Calculated properties

At the r²SCAN+rVV10 level, the (101) surface of Ca2CdSe3 (Cc) shows an E_surf of 0.54 J m-2.

According to r2SCAN, the cubic Na3SbSe4(321) surface has an E_surf of 0.35 J m-2.

At the r2SCAN level, the ZrAl4C4(0001) surface (P-3m1, No. 164) shows an E_surf of 1.18 J m-2.

According to r²SCAN+rVV10, the Y6Ir5(013) surface (Immm, No. 71) has an E_surf of 1.61 J m-2.

According to r²SCAN+rVV10, the Cs2N2Cl(112) surface (C2/m, No. 12) has an E_surf of 0.23 J m-2.

At the r2SCAN level, the Li3Au13(211) surface (Im-3m, No. 229) shows an E_surf of 0.98 J m-2.

According to r2SCAN, the Sc4O4SeS2(100) surface (Amm2, No. 38) has an E_surf of 0.90 J m-2.

At the r²SCAN+rVV10 level, the BaLaCuSe3(100) surface (Pnma, No. 62) (remark: perhaps lowered by a distortion) shows an E_surf of 0.73 J m-2.